Calculated properties

Compound; Space group; Functional; Result; expt.
C13H21Cl2FN2Pd; P-1; r2SCAN+rVV10 shifted to the HSE06 gap; "zero-frequency electronic refractive index 1.73; optical permittivity ε_opt 2.99; 589 nm refractive index 1.76; Δn (long-wavelength limit) 0.203; birefringence at a wavelength of 589 nm 0.226; Abbe number 30"; -
ordered Ba0.5Ca0.5SO4; P-3m1, trigonal; r2SCAN shifted to the HSE06 gap; "zero-frequency electronic refractive index 1.57; optical permittivity ε_opt 2.45; 589 nm refractive index 1.58; Δn (long-wavelength limit) 0.015; birefringence at a wavelength of 589 nm 0.015; Abbe number 77"; -
Li3Mg5GeBi3; R3m, rhombohedral; r2SCAN shifted to the HSE06 gap + SOC; "zero-frequency electronic refractive index 3.40; optical permittivity ε_opt 11.5; 589 nm refractive index 4.16; Δn (long-wavelength limit) 0.008; birefringence at a wavelength of 589 nm 0.101; optical absorption edge at 1 μm⁻¹ (direct transitions only) 0.93 eV"; -
CsDyZnTe3; Cmcm, orthorhombic; r2SCAN+rVV10 shifted to the HSE06 gap; "zero-frequency electronic refractive index 2.53; optical permittivity ε_opt 6.42; 589 nm refractive index 2.82; Δn (long-wavelength limit) 0.170; birefringence at a wavelength of 589 nm 0.334; optical absorption edge at 1 μm⁻¹ (direct transitions only) 2.23 eV"; -
LiPbTiF6; Cc, monoclinic; r2SCAN+U shifted to the HSE06 gap; "zero-frequency electronic refractive index 1.59; optical permittivity ε_opt 2.54; 589 nm refractive index 1.61; Δn (long-wavelength limit) 0.013; birefringence at a wavelength of 589 nm 0.014; Abbe number 44"; -
indium nitrate; Cc, monoclinic; r2SCAN shifted to the HSE06 gap; "zero-frequency electronic refractive index 1.58; optical permittivity ε_opt 2.49; 589 nm refractive index 1.60; Δn (long-wavelength limit) 0.043; birefringence at a wavelength of 589 nm 0.047; Abbe number 36"; -
C2PCl9; R-3m, rhombohedral; r2SCAN+rVV10 shifted to the HSE06 gap; "zero-frequency electronic refractive index 1.87; optical permittivity ε_opt 3.48; 589 nm refractive index 1.90; Δn (long-wavelength limit) 0.115; birefringence at a wavelength of 589 nm 0.118; Abbe number 35"; -
CsPt(HF2)F4; C2; r2SCAN shifted to the HSE06 gap; "zero-frequency electronic refractive index 1.55; optical permittivity ε_opt 2.41; 589 nm refractive index 1.57; Δn (long-wavelength limit) 0.055; birefringence at a wavelength of 589 nm 0.058; Abbe number 50"; -
C9H17B9FeO2; P-1; r2SCAN+rVV10 shifted to the HSE06 gap; "zero-frequency electronic refractive index 1.82; optical permittivity ε_opt 3.32; 589 nm refractive index 1.86; Δn (long-wavelength limit) 0.101; birefringence at a wavelength of 589 nm 0.127; Abbe number 29"; -
Mg2ScTaN4; P2/m, monoclinic; r2SCAN shifted to the HSE06 gap; "zero-frequency electronic refractive index 2.74; optical permittivity ε_opt 7.51; 589 nm refractive index 2.98; Δn (long-wavelength limit) 0.265; birefringence at a wavelength of 589 nm 0.355; optical absorption edge at 1 μm⁻¹ (direct transitions only) 2.46 eV"; -
neodymium orthoantimonate; P2_1/c, monoclinic; r2SCAN shifted to the HSE06 gap; "zero-frequency electronic refractive index 1.96; optical permittivity ε_opt 3.86; 589 nm refractive index 2.00; Δn (long-wavelength limit) 0.046; birefringence at a wavelength of 589 nm 0.047; Abbe number 37"; -
ordered CuBSe1.5S0.5; C2, monoclinic; r2SCAN shifted to the HSE06 gap; "zero-frequency electronic refractive index 2.81; optical permittivity ε_opt 7.90; 589 nm refractive index 3.02; Δn (long-wavelength limit) 0.068; birefringence at a wavelength of 589 nm 0.092; optical absorption edge at 1 μm⁻¹ (direct transitions only) 3.07 eV"; -
CsFe(CN)3; Fm-3m, cubic; r2SCAN shifted to the HSE06 gap; "zero-frequency electronic refractive index 1.86; optical permittivity ε_opt 3.45; 589 nm refractive index 1.89; Abbe number 40; optical absorption edge at 1 μm⁻¹ (direct transitions only) 5.51 eV; theoretical blueshift of the absorption onset from the bandgap 0.42 eV"; -
(NO2)AsF6; C2/m; r2SCAN+rVV10 shifted to the HSE06 gap; "zero-frequency electronic refractive index 1.50; optical permittivity ε_opt 2.26; 589 nm refractive index 1.51; Δn (long-wavelength limit) 0.270; birefringence at a wavelength of 589 nm 0.283; Abbe number 65"; -
BaPo(BO3)2; R-3; r2SCAN shifted to the HSE06 gap + SOC; "zero-frequency electronic refractive index 1.95; optical permittivity ε_opt 3.80; 589 nm refractive index 2.02; Δn (long-wavelength limit) 0.104; birefringence at a wavelength of 589 nm 0.126; Abbe number 18"; -
PbHg4F10; I4/m, tetragonal; r2SCAN shifted to the HSE06 gap; "zero-frequency electronic refractive index 1.84; optical permittivity ε_opt 3.37; 589 nm refractive index 1.90; Δn (long-wavelength limit) 0.009; birefringence at a wavelength of 589 nm 0.015; Abbe number 16"; -
ordered Na1.5Li0.5NpN3; C2/m, monoclinic; r2SCAN shifted to the HSE06 gap; "zero-frequency electronic refractive index 2.64; optical permittivity ε_opt 7.00; 589 nm refractive index 3.10; Δn (long-wavelength limit) 0.748; birefringence at a wavelength of 589 nm 1.171; optical absorption edge at 1 μm⁻¹ (direct transitions only) 2.22 eV"; -
LiBa2B5O10; P2_1/m, monoclinic; r2SCAN shifted to the HSE06 gap; "zero-frequency electronic refractive index 1.66; optical permittivity ε_opt 2.75; 589 nm refractive index 1.67; Δn (long-wavelength limit) 0.029; birefringence at a wavelength of 589 nm 0.030; Abbe number 72"; -
CsTh2(PO4)3; C2/c, monoclinic; r2SCAN shifted to the HSE06 gap; "zero-frequency electronic refractive index 1.74; optical permittivity ε_opt 3.01; 589 nm refractive index 1.75; Δn (long-wavelength limit) 0.041; birefringence at a wavelength of 589 nm 0.042; Abbe number 69"; -
K4GdNp3O12; Im-3m; r2SCAN shifted to the HSE06 gap; "zero-frequency electronic refractive index 2.06; optical permittivity ε_opt 4.24; 589 nm refractive index 2.15; optical absorption edge at 1 μm⁻¹ (direct transitions only) 2.70 eV; theoretical blueshift of the absorption onset from the bandgap 0.05 eV; optical absorption edge at 10 μm⁻¹ (direct transitions only) 3.02 eV"; -
C6H11N2O4P; P-1; r2SCAN+rVV10 shifted to the HSE06 gap; "zero-frequency electronic refractive index 1.68; optical permittivity ε_opt 2.82; 589 nm refractive index 1.71; Δn (long-wavelength limit) 0.246; birefringence at a wavelength of 589 nm 0.278; Abbe number 30"; -
C12H11NO6; P-1; r2SCAN+rVV10 shifted to the HSE06 gap; "zero-frequency electronic refractive index 1.84; optical permittivity ε_opt 3.37; 589 nm refractive index 1.96; Δn (long-wavelength limit) 0.555; birefringence at a wavelength of 589 nm 0.783; optical absorption edge at 1 μm⁻¹ (direct transitions only) 3.16 eV"; -
BiInGa2S6; C2/c, monoclinic; r2SCAN shifted to the HSE06 gap; "zero-frequency electronic refractive index 2.71; optical permittivity ε_opt 7.32; 589 nm refractive index 2.98; Δn (long-wavelength limit) 0.072; birefringence at a wavelength of 589 nm 0.083; optical absorption edge at 1 μm⁻¹ (direct transitions only) 2.61 eV"; -
Cs2RbAu3Bi2; R-3m; r2SCAN+rVV10 shifted to the HSE06 gap; "zero-frequency electronic refractive index 3.04; optical permittivity ε_opt 9.24; 589 nm refractive index 4.37; Δn (long-wavelength limit) 0.167; birefringence at a wavelength of 589 nm 0.153; optical absorption edge at 1 μm⁻¹ (direct transitions only) 1.89 eV"; -
LiAg2SbSe4; I-4; r2SCAN+rVV10 shifted to the HSE06 gap; "zero-frequency electronic refractive index 2.84; optical permittivity ε_opt 8.09; 589 nm refractive index 3.13; Δn (long-wavelength limit) 0.010; birefringence at a wavelength of 589 nm 0.049; optical absorption edge at 1 μm⁻¹ (direct transitions only) 1.26 eV"; -
TlCeF6; Fm-3m, cubic; r2SCAN shifted to the HSE06 gap; "zero-frequency electronic refractive index 1.98; optical permittivity ε_opt 3.91; 589 nm refractive index 4.20; optical absorption edge at 1 μm⁻¹ (direct transitions only) 1.86 eV; theoretical blueshift of the absorption onset from the bandgap 0.77 eV; optical absorption edge at 10 μm⁻¹ (direct transitions only) 1.92 eV"; -
Na3InS3; C2/c; r2SCAN+rVV10 shifted to the HSE06 gap; "zero-frequency electronic refractive index 1.98; optical permittivity ε_opt 3.91; 589 nm refractive index 2.06; Δn (long-wavelength limit) 0.071; birefringence at a wavelength of 589 nm 0.082; Abbe number 16"; -
GdSb2O4Cl; P4/mmm, tetragonal; r2SCAN shifted to the HSE06 gap; "zero-frequency electronic refractive index 2.33; optical permittivity ε_opt 5.42; 589 nm refractive index 2.45; Δn (long-wavelength limit) 0.108; birefringence at a wavelength of 589 nm 0.072; optical absorption edge at 1 μm⁻¹ (direct transitions only) 2.52 eV"; -
MnScPaO6; P312, trigonal; r2SCAN+U shifted to the HSE06 gap; "zero-frequency electronic refractive index 2.27; optical permittivity ε_opt 5.17; 589 nm refractive index 2.37; Δn (long-wavelength limit) 0.013; birefringence at a wavelength of 589 nm 0.012; Abbe number 18"; -
low-temperature germanium disulfide; Fdd2, orthorhombic; r2SCAN+rVV10 shifted to the HSE06 gap; "zero-frequency electronic refractive index 2.26; optical permittivity ε_opt 5.10; 589 nm refractive index 2.36; Δn (long-wavelength limit) 0.052; birefringence at a wavelength of 589 nm 0.064; Abbe number 17"; refractive index 2.3 (orthorhombic, single crystal, greatest principal value, yellow light)
Cs2MnAlS4; Fddd, orthorhombic; r2SCAN+rVV10 shifted to the HSE06 gap; "zero-frequency electronic refractive index 2.08; optical permittivity ε_opt 4.34; 589 nm refractive index 2.01; Δn (long-wavelength limit) 0.233; birefringence at a wavelength of 589 nm 0.682; optical absorption edge at 1 μm⁻¹ (direct transitions only) 1.33 eV"; -
KUTaO6; Imma, orthorhombic; r2SCAN shifted to the HSE06 gap + SOC; "zero-frequency electronic refractive index 1.95; optical permittivity ε_opt 3.81; 589 nm refractive index 2.01; Δn (long-wavelength limit) 0.024; birefringence at a wavelength of 589 nm 0.027; Abbe number 21"; -